Calculated properties

F7 Ga1 Pb2 [Fm3̄m]; r²SCAN, of the electrons alone, at long wavelengths; index of refraction (n): 2.280; birefringence Δn: 0.000
Fe1 Sb1 Se1 [P2₁/c]; r²SCAN, of the electrons alone, at long wavelengths; index of refraction (n): 4.866; birefringence Δn: 0.125
Ge2 Os1 Ru1 Si1 [Pbcn]; r²SCAN, of the electrons alone, at long wavelengths; index of refraction (n): 4.506; birefringence Δn: 0.145
K2NaBF6 [Fm-3m]; HSE06, of the electrons alone, at long wavelengths; index of refraction (n): 1.417; birefringence Δn: 0.000